First-principles data

Within r2SCAN+rVV10, tetrakis(ethylmethylamido)hafnium adsorbed on a full inhibitor layer of aniline (bound by aniline → C6H6N* + ½ H2; 2.0 per nm²) on bare W(110) slab (1.48 nm² supercell) (remark: not checked against measurements) is found to have an adsorption energy for molecular (undissociated) adsorption, negative if favorable of -1.17 eV.
Within HSE06-D3(BJ)//r2SCAN+rVV10, (cyclopentadienyl)tris(dimethylamido)hafnium adsorbed on a full inhibitor layer of benzotriazole (bound by benzotriazole + NH2* → C6H4N3* + NH3; 3.4 per nm²) on amorphous Si3N4 with 4.3 NH2 and 4.3 NH per nm² (1.16 nm² cell) (remark: not checked against measurements; one patch of a glass that a learned potential made; the slab has a lower form) is found to have an adsorption energy for molecular (undissociated) adsorption, negative if favorable of -0.82 eV.
Within ωB97M-V//r2SCAN+rVV10, methanesulfonic acid adsorbed on methylated amorphous SiO2 (a model of SiOCH), with 2.8 Si-CH3 and 1.4 OH per nm² (1.45 nm² cell) (remark: not checked against measurements; one patch of a glass that a learned potential made; the slab may have a lower form) is found to have an adsorption energy for molecular (undissociated) adsorption, negative if favorable of -1.00 eV.
Within optB88-vdW//r2SCAN+rVV10, tetrakis(ethylmethylamido)hafnium adsorbed on a full inhibitor layer of butylphosphonic acid (bound by BuPO3H2 → PC4H10O3* + ½ H2; 5.7 per nm²), less one molecule per cell, on bare Ru(0001) (1.57 nm² cell) (remark: not checked against measurements; the reference layer relaxed to a lower form) is found to have an adsorption energy for molecular (undissociated) adsorption, negative if favorable of -0.94 eV.
(cyclopentadienyl)tris(dimethylamido)hafnium adsorbed on a full inhibitor layer of butanethiol (bound by BuSH + OH* → C4H9S* + H2O; 3.3 per nm²), less one molecule per cell, on amorphous HfO₂ with 6.7×10¹⁴ OH/cm² (1.19 nm² supercell) was studied in optB88-vdW//r2SCAN+rVV10 (remark: not checked against measurements; one patch of a glass that a learned potential made), where its adsorption energy for molecular (undissociated) adsorption, negative if favorable equals -1.08 eV.
Hf(NO3)4 adsorbed on bare TiN(100) (1.16 nm² cell) was studied in optB88-vdW//r2SCAN+rVV10 (remark: not checked against measurements; a lower, reacted state exists; the adsorbed molecule has a nearly broken bond), where its adsorption energy for molecular (undissociated) adsorption, negative if favorable equals -5.11 eV.
Within r2SCAN+rVV10, MoCl5 adsorbed on a full inhibitor layer of ethanol (bound by EtOH + OH* → C2H5O* + H2O; 5.4 per nm²) on amorphous Al2O3 with 7.2 OH per nm² (1.11 nm² cell) (remark: not checked against measurements; one patch of a glass that a learned potential made; the slab has a lower form) is found to have an adsorption energy for molecular (undissociated) adsorption, negative if favorable of -1.02 eV.
Within rev-vdW-DF2//r2SCAN+rVV10, bis(cyclopentadienyl)dihydridomolybdenum adsorbed on a full inhibitor layer of acetylacetone (enol) (bound by Hacac → C5H7O2* + ½ H2; 3.3 per nm²) on bare Mo(110) slab (1.54 nm² supercell) (remark: not checked against measurements) is found to have an adsorption energy for molecular (undissociated) adsorption, negative if favorable of -0.53 eV.